First-principles data

[r2SCAN meta-GGA] Cs2BiCuBr6 in #8: mean atomic volume = 35.9 Å³ per atom
[HSE06, on the structure from r2SCAN, of the electrons alone, at long wavelengths] LuBi(PO4)2 in #154: n (HSE06) = 1.754, HSE06-calculated refractive-index anisotropy Δn = 0.076
[r2SCAN+rVV10] CuZn3Te3Br in #160: ΔE_f = -0.46 eV/atom
[r2SCAN meta-GGA] GaSe in #160: effective mass of electrons = 0.19 m_0; vs expt.: GaSe (phase not stated): electron mass = 0.3 m_e (along c, direct-gap conduction band minimum)
[r2SCAN, static, by perturbation theory] macedonite (PbTiO3): static powder d_eff = 19.96 pm/V, maximum static SHG coefficient for parallel polarizations = 23.52 pm/V
[r2SCAN meta-GGA] TiRuTe in #216: total magnetic moment per atom = 0.00 Bohr magnetons per atom
[a learned potential, which relaxed it where DFT didn't] Ti4RhC3 in #166: MLFF-relaxed volume = 11.35 Å³ per atom, MLFF formation energy at the MLFF-optimized geometry = -0.837 eV/atom, energy above hull after MLIP-only relaxation = 42 meV atom⁻¹
[HSE06 hybrid DFT] Rb2SrZnBi2 in #166: calculated energy gap = 0.74 eV
[r2SCAN meta-GGA] Cu2InCrS4 in Cm: ΔE_f = -0.65 eV/atom
[DFT (PBEsol)] Li3Pd4Pb in #123: theoretical density = 9.43 g/cm³, DOS(E_F) = 0.28 per eV per atom
[r2SCAN meta-GGA] NaZn2InS4 in R-3m: theoretical density = 4.03 g/cm³, energy relative to competing phases = 28 meV atom⁻¹
[r2SCAN meta-GGA] NaPd3H2 in #65: theoretical density = 8.36 g/cm³, energy relative to competing phases = 4 meV atom⁻¹, crystal binding energy relative to isolated atoms = 3.20 eV/atom, DOS(E_F) = 0.24 per eV per atom
[r2SCAN, for the best-conducting or the mean polarisation] K4B3N3 in #150: interband onset energy (interband ε₂ = 1, best-conducting or average polarisation) = 5.38 eV, lowest plasmon energy ħω_p (highest-conductivity or averaged polarization) = 2.88 eV
[HSE06 hybrid DFT] TlPO3 in #114: calculated minimum direct band gap = 4.83 eV, calculated fundamental gap including spin–orbit effects = 4.48 eV
[r2SCAN meta-GGA] LiNb2Se4 in Pnnm: relative width of the superconducting gap distribution on the Fermi surface (r2SCAN functional) = 75 %, r2SCAN superconducting coherence length in the clean limit = 20 nm, clean-limit London penetration depth (r2SCAN) = 120 nm, electron–phonon coupling constant times mean square phonon energy in r2SCAN = 256 meV², logarithmic average phonon frequency ω_log in r2SCAN = 11.1 meV
[at 1064 nm, r2SCAN carried to HSE06's gap by Miller's rule] NaLiV2O6 in #146, wavelength: 1064: max. d_eff (phase-matched, λ = 1064 nm) = 11.10 pm/V, phase-matched figure of merit d_eff²/n³ at 1064 nm = 11.05 pm²/V², powder d_eff (λ = 1064 nm) = 16.71 pm/V, maximum second-order NLO coefficient d with the second harmonic co-polarized with the 1064 nm pump = 21.53 pm/V
[HSE06 hybrid DFT] defect chalcopyrite CdGa2Te4 in #82: calculated minimum direct band gap = 1.95 eV
[r2SCAN+rVV10] ScZrTe2 in #164: ΔE_f = -1.13 eV/atom
[r2SCAN meta-GGA] Ba2IrNbO6 in #123: mean atomic volume = 13.5 Å³ per atom
[r2SCAN+U] Ac2CoAlO6 in #225: total magnetic moment per atom = 0.00 Bohr magnetons per atom
[r2SCAN+rVV10] K2Se5 in #63: calculated energy gap = 0.69 eV
[r2SCAN+rVV10] YOI in P4/nmm: DOS effective mass of electrons m_de = 5.92 m_0, minimum directional electron effective mass = 1.15 m_0, heaviest principal electron mass = 2.40 m_0, energy of the next band above the CBM at the same k-point, relative to the CBM = 0.00 eV, DOS effective mass m_d* for holes = 3.65 m_0, lowest hole effective mass in any crystal direction = 0.51 m_0
[r2SCAN+rVV10] Ca3Al2As4 in C2/c: DOS effective mass of electrons m_de = 1.49 m_0, minimum directional electron effective mass = 0.55 m_0, heaviest principal electron mass = 1.49 m_0, energy of the next band above the CBM at the same k-point, relative to the CBM = 0.12 eV, DOS effective mass m_d* for holes = 0.40 m_0, lowest hole effective mass in any crystal direction = 0.17 m_0
[PBEsol, fully quasi-harmonic] Sc2Ni4PbSn in #123: full-QHA α_V/3 at 300 K (PBEsol) = 17.3 ppm/K
[HSE06 hybrid DFT] Sr2CdBr2Cl4 in #5: calculated energy gap = 4.12 eV
[r2SCAN meta-GGA] Ca5Hg3 in #140: theoretical density = 5.43 g/cm³, energy relative to competing phases = 8 meV atom⁻¹, crystal binding energy relative to isolated atoms = 1.96 eV/atom, DOS(E_F) = 0.80 per eV per atom
[r2SCAN+rVV10] Li2SnI6 in #162: theoretical density = 4.77 g/cm³, energy relative to competing phases = 7 meV atom⁻¹, crystal binding energy relative to isolated atoms = 2.54 eV/atom
[r2SCAN meta-GGA] Ti2Al3 in #43: total magnetic moment per atom = 0.00 Bohr magnetons per atom
[r2SCAN meta-GGA] BaPtBi in #194: total magnetic moment per atom = 0.00 Bohr magnetons per atom
[r2SCAN meta-GGA] Mg(OH)Cl in #160: mean atomic volume = 12.8 Å³ per atom
[r2SCAN meta-GGA] Lu4Nb2O11 in R32: mean atomic volume = 14.2 Å³ per atom
[r2SCAN+rVV10] RbAlSe2 in C2/c (remark: without LO-TO splitting): highest Γ-point phonon frequency = 446 1/cm